First-principles data

Compound; Symmetry; Case; Theory; Result
wurtzite gallium mononitride; P63mc; iron–nitrogen complex (Fe_{Ga}–N_{i}), charge 0, spin 2, about Cs symmetry, nucleus: Ga with 4 N at 1.92 to 1.93 Å, 3.34 Å from the atom with the most spin, mean of 2 alike; DD-PBE0 on HSE06 geometries; "quadrupole coupling eQVzz/h of ⁶⁹Ga 18.0 MHz; net spin on the atom (in its Voronoi cell) 0.007 electrons"
beta-gallium sesquioxide; C2/m; carbon–silicon complex (C_{O}–Si_{Ga}), charge 0, spin 1/2, on the Ga site with 4 O at a mean 1.84 Å and the O site with 3 Ga at a mean 1.87 Å, about C1 symmetry, nucleus: Ga with 3 O at 1.86 to 1.91 Å and 1 C at 1.89 Å, 1.89 Å from the atom with the most spin; HSE06; "quadrupole coupling eQVzz/h of ⁶⁹Ga -42.7 MHz; field-gradient asymmetry η 0.46; net spin on the atom (in its Voronoi cell) 0.010 electrons; net s spin on the atom (in its PAW sphere) -0.009 electrons; net p spin on the atom (in its PAW sphere) -0.003 electrons; net d spin on the atom (in its PAW sphere) 0.013 electrons"